Simulation summary

1. Pb2SnS2Te (P-3m1): PET-OMAD-S (machine-learned potential) elastic stiffness constant C$_{44}$ 45.79 GPa, ν$_{VRH}$ 0.282, polycrystalline longitudinal sound velocity 3.428 km s⁻¹, S-wave velocity of the polycrystalline material 1.890 km s⁻¹, elastic Debye temperature θ$_{D}$ 208.1 K
2. NaTlHg2Sb2 (P-3m1): DFT (PBEsol) elastic stiffness constant C$_{44}$ 14.20 GPa, ν$_{VRH}$ 0.301, polycrystalline longitudinal sound velocity 2.222 km s⁻¹, S-wave velocity of the polycrystalline material 1.186 km s⁻¹, elastic Debye temperature θ$_{D}$ 129.9 K
3. Pb$_{2}$RhHf$_{6}$ (P$\bar{6}$2m): SevenNet-0 (machine-learned potential) elastic stiffness constant C$_{44}$ 33.54 GPa, ν$_{VRH}$ 0.409, polycrystalline longitudinal sound velocity 3.154 km s⁻¹, S-wave velocity of the polycrystalline material 1.236 km s⁻¹, elastic Debye temperature θ$_{D}$ 149.5 K
4. CuV (P4/mmm), at the lattice parameters of VRh: DFT (PBEsol) elastic stiffness constant C$_{44}$ 101.3 GPa, G$_{H}$ 41.98 GPa, Young's modulus (Voigt–Reuss–Hill average) 113.6 GPa, ν$_{VRH}$ 0.353